Computed values

At the LAK on r²SCAN geometries level, an O atom (bonded to 1 In, 1 Ga and 2 Zn; 3.82 Å from the defect) at interstitial H (charge -1; as H on metal; nearest metals In at 1.8 Å, In at 2.0 Å, In at 3.3 Å, Zn at 3.4 Å and Ga at 3.4 Å) in reduced-density amorphous InGaZnO₄ (ρ = 5.53 g cm⁻³) (remark: such values missed their lab check; a learned potential made the glass; usually not the lowest form at this charge; the sign means little, as η is near 1) shows a quadrupole coupling C_Q of ¹⁷O of -2.58 MHz.
At the HSE06 on r²SCAN geometries level, an O atom (bonded to 2 In and 1 Ga; 3.96 Å from the defect) at interstitial H (charge -1; as H on metal; nearest metals In at 1.8 Å, Ga at 2.7 Å, In at 2.9 Å, Ga at 3.3 Å and Ga at 3.7 Å) in amorphous oxide with a metal composition of In:Ga:Zn = 2:2:1 (remark: such values missed their lab check; a learned potential made the glass; usually not the lowest form at this charge; includes a lasting rearrangement of the glass) shows a quadrupole coupling C_Q of ¹⁷O of 5.63 MHz.
According to HSE06 on r²SCAN geometries, an O atom (bonded to 1 In, 1 Ga and 1 Zn at 1.89 to 2.12 Å) in amorphous In-Ga-Zn oxide (In:Ga:Zn = 2:1:1) (defect-free, quenched sample 3) (remark: such values missed their lab check; a learned potential made the glass) has a quadrupole coupling C_Q of ¹⁷O of 6.71 MHz.
At the HSE06 on r²SCAN geometries level, an O atom (bonded to 3 In; 3.03 Å from the defect) at an O vacancy holding two H (charge +2; as one H on metal and a hydroxyl; the missing O was bonded to 4 In; nearest metals In at 2.1 Å, In at 2.2 Å, In at 2.3 Å, In at 2.7 Å and In at 3.6 Å) in amorphous In-Ga-Zn oxide (In:Ga:Zn = 4:1:1) (remark: such values missed their lab check; a learned potential made the glass; includes a lasting rearrangement of the glass) shows a quadrupole coupling C_Q of ¹⁷O of 5.20 MHz.
At the r2SCAN level, an O atom (neighbours Ga at 1.90 Å (which has 3 O), Ga at 1.91 Å (4 O), Zn at 2.17 Å (5 O), In at 2.19 Å (5 O); 2.96 Å from the defect) at an O vacancy (charge 0; the missing O was bonded to 1 In and 2 Ga; nearest metals Ga at 1.5 Å, Ga at 1.6 Å, In at 2.7 Å, Zn at 3.3 Å and In at 3.5 Å) in amorphous oxide with a metal composition of In:Ga:Zn = 1:3:2 (remark: such values missed their lab check; a learned potential made the glass; the sign means little, as η is near 1) shows a quadrupole coupling C_Q of ¹⁷O of -3.15 MHz and a field-gradient asymmetry η of 0.86.
At the r2SCAN level, an O atom (bonded to 1 Ga and 2 Zn; 2.70 Å from the defect) at interstitial H (charge -1; as H on metal; nearest metals Zn at 1.7 Å, Zn at 1.7 Å, In at 2.8 Å, Ga at 3.0 Å and Zn at 3.4 Å) in amorphous oxide with a metal composition of In:Ga:Zn = 1:1:4 (remark: such values missed their lab check; a learned potential made the glass; usually not the lowest form at this charge) shows a quadrupole coupling C_Q of ¹⁷O of 4.68 MHz and a field-gradient asymmetry η of 0.21.
At the r2SCAN level, an O atom (bonded to 2 Ga and 2 Zn; 3.05 Å from the defect) at an O vacancy holding one H (charge -1; as H on metal; the missing O was bonded to 2 In and 1 Ga; nearest metals In at 2.0 Å, In at 2.3 Å, Ga at 2.4 Å, Ga at 3.0 Å and Zn at 3.5 Å) in amorphous oxide with a metal composition of In:Ga:Zn = 3:1:2 (remark: such values missed their lab check; a learned potential made the glass; metals trap two of the electrons, and in HSE06 such forms are almost never as stable as charge +1) shows a quadrupole coupling C_Q of ¹⁷O of -2.44 MHz and a field-gradient asymmetry η of 0.52.
According to LAK on r²SCAN geometries, an O atom (of a hydroxyl; neighbours In at 2.17 Å (which has 5 O), In at 2.19 Å (5 O), In at 2.61 Å (6 O); H at 0.971 Å; 0.97 Å from the defect) at an O vacancy holding two H (charge +2; as one H on metal and a hydroxyl; the missing O was bonded to 4 In; nearest metals In at 1.9 Å, In at 2.2 Å, In at 2.3 Å, In at 2.5 Å and In at 3.7 Å) in In₂O₃ in the amorphous phase (remark: such values missed their lab check; a learned potential made the glass) has a quadrupole coupling C_Q of ¹⁷O of -6.08 MHz and a field-gradient asymmetry η of 0.70.
At the HSE06 on r²SCAN geometries level, an O atom (bonded to 1 In and 2 Ga; 3.80 Å from the defect) at interstitial H (charge +1; as a hydroxyl; nearest metals Ga at 2.4 Å, In at 2.6 Å, In at 2.9 Å, In at 2.9 Å and In at 3.1 Å) in amorphous oxide with a metal composition of In:Ga:Zn = 3:2:1 (remark: such values missed their lab check; a learned potential made the glass; includes a lasting rearrangement of the glass; the sign means little, as η is near 1) shows a quadrupole coupling C_Q of ¹⁷O of 6.03 MHz.
According to HSE06 on r²SCAN geometries, an O atom (bonded to 3 Ga at 1.86 to 1.94 Å) in amorphous oxide with a metal composition of In:Ga:Zn = 4:2:3 (defect-free quenched configuration #3) (remark: such values missed their lab check; a learned potential made the glass) has a quadrupole coupling C_Q of ¹⁷O of 4.60 MHz.
At the HSE06 on r²SCAN geometries level, an O atom (bonded to 1 In and 2 Zn; to 2 In and 2 Zn without the defect; 2.00 Å from the defect) at interstitial H (charge -1; as a hydroxyl; nearest metals In at 2.5 Å, Zn at 2.7 Å, In at 2.8 Å, In at 2.8 Å and In at 3.1 Å) in amorphous oxide with a metal composition of In:Ga:Zn = 2:1:3 (remark: such values missed their lab check; a learned potential made the glass; it may ionize in a larger cell; metals trap two of the electrons, and in HSE06 such forms are almost never as stable as charge +1; includes a lasting rearrangement of the glass) shows a quadrupole coupling C_Q of ¹⁷O of 4.59 MHz.
At the LAK on r²SCAN geometries level, an O atom (bonded to 1 In, 1 Ga and 2 Zn; 3.07 Å from the defect) at interstitial H (charge -1; as a hydroxyl; nearest metals Ga at 2.5 Å, In at 2.7 Å, Ga at 2.8 Å, In at 3.0 Å and Zn at 3.1 Å) in amorphous oxide with a metal composition of In:Ga:Zn = 1:1:2 (remark: such values missed their lab check; a learned potential made the glass; the structure isn't a minimum in HSE06; metals trap two of the electrons, and in HSE06 such forms are almost never as stable as charge +1; includes a lasting rearrangement of the glass) shows a quadrupole coupling C_Q of ¹⁷O of 2.22 MHz.